{"compound": "Cs2CuMnI3Cl3", "space_group": "Fmm2", "method": "HSE06", "remark": "doubtful: it includes the strain energy of another functional's geometry", "energy of mixing ΔE_mix (reference states: Cs2CuMnCl6 and Cs2CuMnI6, both in space group I4/mmm) [meV atom⁻¹]": -12.33}